DFT results

orthorhombic B₂NP (space group Amm2, orthorhombic)
functional: MACE-MPA-0 (machine-learned potential)
remark: doubtful: it includes the strain energy of another functional's geometry
alloy formation enthalpy from the Fmm2 parent compounds BN and BP: 454.6 meV/atom

orthorhombic B₄NP₃ (space group Imm2, orthorhombic)
functional: MACE-MPA-0 (machine-learned potential)
remark: doubtful: it includes the strain energy of another functional's geometry
alloy formation enthalpy from the Fmm2 parent compounds BN and BP: 230.1 meV/atom